DFT results

At the r2SCAN meta-GGA level, Hf2Ni2Sn [P42/mnm] shows a R(450 nm) of 52 %, a R(550 nm) of 54 %, a R(633 nm) of 56 % and a R(650 nm) of 56 %.
According to r2SCAN meta-GGA, InPtBa [C2/m, monoclinic] has a R(450 nm) of 44 %, a R(550 nm) of 50 %, a R(633 nm) of 53 % and a R(650 nm) of 53 %.
According to r2SCAN+rVV10, Sc5PTe5 [C2/m, monoclinic] has a R(450 nm) of 36 %, a R(550 nm) of 35 %, a R(633 nm) of 32 % and a R(650 nm) of 32 %.
At the r2SCAN meta-GGA level, Ni2Y5Ge [I4/mcm, tetragonal] shows a R(450 nm) of 47 %, a R(550 nm) of 53 %, a R(633 nm) of 55 % and a R(650 nm) of 56 %.
At the r2SCAN meta-GGA level, La2RuIn8 [P4/mmm] shows a R(450 nm) of 60 %, a R(550 nm) of 62 %, a R(633 nm) of 64 % and a R(650 nm) of 65 %.
According to r2SCAN meta-GGA, Ag7Pd5Ba [Imm2, orthorhombic] has a R(450 nm) of 48 %, a R(550 nm) of 52 %, a R(633 nm) of 56 % and a R(650 nm) of 57 %.
According to r2SCAN meta-GGA, RhLi4H5 [I4/mmm, tetragonal] has a R(450 nm) of 11 %, a R(550 nm) of 25 %, a R(633 nm) of 37 % and a R(650 nm) of 41 %.
At the r2SCAN meta-GGA level, Sr2Ni2Cu15 [R-3m] shows a R(450 nm) of 58 %, a R(550 nm) of 63 %, a R(633 nm) of 65 % and a R(650 nm) of 66 %.